PtPdZnGa (space group P4mm), on the lattice of PtPdAgGa; PBEsol; elastic modulus C<sub>13</sub>: 116.5 GPa; elastic modulus C<sub>33</sub>: 159.1 GPa; elastic modulus C<sub>44</sub>: 44.67 GPa; polycrystalline Poisson's ratio ν (Hill average): 0.368; aggregate compressional wave velocity V<sub>P</sub>: 3.891 km s⁻¹; transverse wave speed c<sub>T</sub> in a polycrystalline solid: 1.778 km s⁻¹
In<sub>4</sub>AlP<sub>4</sub>As (space group R3m), (11-20)-plane biaxial strain: +2%; CAM-B3LYP (remark: doubtful: the k-mesh, or the interpolation on it, may be too coarse); computed minimum direct band gap: 4.191 eV
Ca<sub>2</sub>Au<sub>2</sub>AsSb (space group P3m1); r2SCAN; E<sub>f</sub>: -0.94 eV per atom
WGeO<sub>4</sub> (space group Pnna), (001)-plane biaxial strain: +2%; r2SCAN; atomic volume: 13.5 Å3/atom
EuZn (space group Pnma); r2SCAN (remark: doubtful: it relaxed to a cell whose proportions differ from the given one's by over 8%); bulk modulus K: 32 GPa
Pb<sub>7</sub>SnSe<sub>8</sub> (space group Fm-3m); HSE06; computed minimum direct band gap: 0.355 eV
ordered VSi<sub>0.5</sub>Ge<sub>0.5</sub> (space group Pmc2<sub>1</sub>); r2SCAN (remark: doubtful); atomic volume: 13.8 Å3/atom
Zr3SSe3Te2 (space group P3m1), -2.4% biaxial strain in the (0001) plane; HSE06+D3(BJ); electronic DOS in a window of about ±0.2 eV centered on the Fermi energy: 0.162 states/eV per atom